| Formula | Symmetry | Case | Functional | Remark | Result |
|---|---|---|---|---|---|
| LaCuGa | No. 157 | Mg-for-Cu substitution (next to 3 Ga and 6 La), 1 of 18 replaced | HSE06 | - | substitution energy E_sub 0.9 eV |
| ZrIr₂Si | - | (001)-cut slab, thickness ≈ 10 Å, indices referred to the ordered cell, Co substituted for the outermost Ir | r2SCAN | - | net magnetic moment μ 0.2 μ_B/atom |
| RaAgPoF | P4/nmm | (100) surface, 9.4 Å film | N12 | - | γ_surf 0.2 J/m² |
| (001)-oriented Sr₃SeTe₂ surface | No. 71 | 20.6-Å-thick slab | optB88-vdW | - | EA 2.5 eV |
| (100)-oriented Na₂PtS₂ surface | No. 36 | 3.6-Å-thick slab | r2SCAN+rVV10 | - | ionization potential 4.1 eV |
| (100)-oriented Ta₂AuAl surface | No. 139 | 7.8-Å-thick slab | HSE06 | doubtful: it includes the strain energy of another functional's geometry | γ_surf 2.4 J/m² |
| PdSe | - | (112̄0)-cut slab, thickness ≈ 11 Å, Te substituted for the outermost Se | PBEsol | - | electronic DOS in a window of about ±0.2 eV centered on the Fermi energy 0.454 states/eV per atom |
| Ga₃P₂As | No. 9 | - | r2SCAN | - | calculated band-gap energy 1.8 eV |
| CsCl2 | I4/mmm | neutral H interstitial, 30-atom cell, Cl-rich | PET-OMat-S (machine-learned potential) | - | formation energy 2.3 eV |
| (010)-oriented La₃Co₂Ga₃ surface | No. 12 | 8.7-Å-thick slab | HSE06 | doubtful: it includes the strain energy of another functional's geometry | γ_surf 1.3 J/m² |
| (110)-oriented Pt₂Au surface | No. 139 | 7.9-Å-thick slab | HSEsol | - | electronic DOS in a window of about ±0.2 eV centered on the Fermi energy 0.670 states/eV per atom |
| In₃AlAs₄ | No. 8 | Ti-for-Al substitution (site 2 of 2), 1 of 6 replaced | BEEF-vdW | doubtful: it includes the strain energy of another functional's geometry | substitution energy E_sub 0.5 eV |